DFT results

1. gaseous cyclopentadiene (CpH), C atom (bonded to H and 2 C; C-C 1.35 to 1.49 Å; one of 2 alike), isolated molecular species: PBEsol ΔSCF on r2SCAN+rVV10 geometries core-level C 1s binding energy (from the vacuum level, calibrated to one measured line) 290.15 eV, core-level C 1s binding-energy shift (relative to C bonded to 4 H in gaseous CH4) -0.69 eV
2. clean (0001) facet of Ru, reaction MoO2Cl2 → MoOCl2* + O* at a full inhibitor layer of acetylacetone (enol) (bound by Hacac → C5H7O2* + ½ H2; 2.5 per nm²), surface cell area 1.57 nm², p = 10 Pa: transition-state theory on rev-vdW-DF2//r2SCAN+rVV10 (remark: not checked against measurements; the inhibitors move aside, over an unknown barrier; with estimated vibrations) log10 of the rate constant of the reaction from the adsorbed state in s⁻¹ (400 °C) 9.3
3. zinc-blende AlAs (space group F-43m), Si on Al's site, charge +1, no free-carrier scattering, 1e20 defects/cm³: HSE06 (partly with r2SCAN force constants) + T-matrix and Boltzmann transport (remark: the same calculation in r2SCAN missed its lab check on dopants that give free carriers; the defect's scattering is probably a little low) reduction of the lattice thermal conductivity at 300 K 26 %, added thermal resistivity at 300 K 3.4 m K/kW
4. reactant complex of the gas-phase reaction Ru(C2H5)Cp(CO) + SiF(OH)(OSiH3)2 → RuH(OSiF(OSiH3)2)(C2H5)Cp(CO), singlet; second reactant: a molecular model of a silanol beside a fluoride; surface modeled: silica: PBE0-D3(BJ)//ωB97X-D3(BJ) (remark: not checked against measurements) enthalpy at 298 K relative to the separated reactants -43.1 kJ/mol
5. wurtzite Al0.75Sc0.25N with 12.5% B on the cation sublattice, zero external stress, random alloy modelled by one Al30Sc12B6N48 SQS, no domain walls: LDA (remark: the same calculation in r2SCAN+rVV10 missed its lab check) piezoelectric constant d33 26.9 pm/V, piezoelectric constant d31 -9.3 pm/V, piezoelectric constant d15 -2.1 pm/V, piezoelectric constant d33,f of a clamped film (along c) 15.20 pm/V
6. amorphous Si3N4 with 4.3×10¹⁴ cm⁻² NH2 and 4.3×10¹⁴ cm⁻² NH, MoCl5 adsorbed on a full inhibitor layer of butanoic acid (bound by nPrCOOH + NH2* → C4H7O2* + NH3; 4.3 per nm²), surface cell area 1.16 nm²: transition-state theory on rev-vdW-DF2//r2SCAN+rVV10 (remark: not checked against measurements; its electronic state is in doubt; one patch of a glass that a learned potential made; the slab has a lower form; with estimated vibrations) log10 of the rate constant of molecular desorption in s⁻¹ (250 °C) 12.1
7. clean Si(001)-2x1, reaction NH3(g) → NH2* + H* (dissociative adsorption) at neighbouring atoms of two dimers in one row (bare Ge and bare Ge), 2.36 nm² supercell: r2SCAN+rVV10 (remark: a state with two lone dangling bonds may have a lower, spin-polarized form) zero-point correction to the reaction energy (from the separated reactants to the product) -0.02 eV
8. the reaction Mo(NH)F3* → Mo(NH)F2* + F* on Mo/N-terminated β-Mo2N(001): RPBE//rev-vdW-DF2 activation barrier from the adsorbed reactant 0.83 eV
9. non-crystalline In–Ga–Zn oxide with [In]:[Ga]:[Zn] = 1:3:2, O atom (of a hydroxyl; neighbours Zn at 2.01 Å (which has 4 O), Ga at 2.03 Å (4 O); H at 0.984 Å; 0.98 Å from the defect) at interstitial H (charge -1; as a hydroxyl; nearest metals Zn at 2.6 Å, Ga at 2.6 Å, Ga at 2.7 Å, In at 3.3 Å and In at 3.3 Å): r2SCAN ΔSCF (remark: a learned potential made the glass; metals trap two of the electrons, and in HSE06 such forms are almost never as stable as charge +1; without the cell's charged background, about 0.2 eV higher per unit of positive charge) core-level O 1s binding-energy shift (relative to its element's mean in the defect-free film) 0.94 eV
10. H at an interstitial site in a-Ga2O3, realization no. 3 of the 180-atom cell: HISS (remark: a learned potential made the glass; not checked against measurements) transition level below conduction band (+1/-1, between each charge's most stable site, counting only the hydride at -1) 0.06 eV, transition level below conduction band (+1/-1, between each charge's most stable site) 0.13 eV
11. wurtzite AlN doped with 16.7% B on the cation sites, with the dopants aligned in continuous columns along the c axis, fully relaxed Al40B8N48 supercell, single-domain: LDA (remark: not checked against measurements) elastic constant C11 435 GPa, elastic constant C12 157 GPa, elastic constant C13 127 GPa, elastic constant C33 380 GPa, elastic constant C44 134 GPa
12. gas-phase reaction ZnH(NEt2) → ZnH2 + EtN=CHMe: PBE0-D3(BJ) magnitude of the transition state's imaginary frequency 721 cm-1, C-H distance in the transition state (breaking bond) 1.636 Å, Zn-N distance in the transition state (breaking bond) 2.049 Å, Zn-H distance in the transition state (forming bond) 1.680 Å